Simulation summary

According to r²SCAN+rVV10, the reaction Al(Me2amd)2* + F* → Al vacancy + AlF(Me2amd)2(g) (Me2amd = N,N'-dimethylacetamidinate) at a top Al atom (originally bonded to 3 O and 3 F) on fluorinated α-Al2O3(0001) with 15.3 F/nm² (1.37 nm^2 surface supercell) (remark: not checked against measurements) has an energy required for desorption of the etch product of 2.24 eV.